First-principles data

[HSE06 (partly with r²SCAN force constants) + T-matrix and Boltzmann transport] 4H-carborundum, F(C) center, 4H polytype, hexagonal (h) C site, charge -1, F relaxed off the site, no free-carrier scattering, 1e20 defects/cm³, 300 K, relaxation-time approximation (remark: the same calculation in r2SCAN missed its lab check on dopants that give free carriers; the defect's scattering is probably a little low; from a small supercell, whose images affect the defect strongly): phonon frequency at 50% cumulative lattice thermal conductivity = 2.4 THz, phonon mean free path at 50% cumulative thermal conductivity = 2900 nm
[HSE06 (partly with r²SCAN force constants) + T-matrix and Boltzmann transport] cubic boron monoarsenide, Cuᵢ center, charge +1, no free-carrier scattering, 1e20 defects/cm³, 300 K, relaxation-time approximation (remark: the same calculation in r2SCAN missed its lab check on dopants that give free carriers): phonon frequency at 50% cumulative lattice thermal conductivity = 3.5 THz, phonon mean free path at 50% cumulative thermal conductivity = 260 nm
[HSE06 (partly with r²SCAN force constants) + T-matrix and Boltzmann transport] elemental silicon-I, Ag(Si) center, charge +1, no free-carrier scattering, 1e20 defects/cm³, 300 K, relaxation-time approximation (remark: the same calculation in r2SCAN missed its lab check on dopants that give free carriers; may not be converged in the phonon mesh; rough, as its electronic state depends on the k-points; rough, as an atom is too loosely held to be harmonic; the force constants are rough): phonon frequency at 50% cumulative lattice thermal conductivity = 4.0 THz, phonon mean free path at 50% cumulative thermal conductivity = 29 nm
[r²SCAN + T-matrix and Boltzmann transport] IGZO [R3m, #160], Mg(Zn) center, ordered model, neutral, 1e20 defects/cm³, 300 K, relaxation-time approximation (remark: this method missed its lab check; the real, disordered material conducts heat much less well): phonon frequency at 50% cumulative lattice thermal conductivity = 1.7 THz, phonon mean free path at 50% cumulative thermal conductivity = 210 nm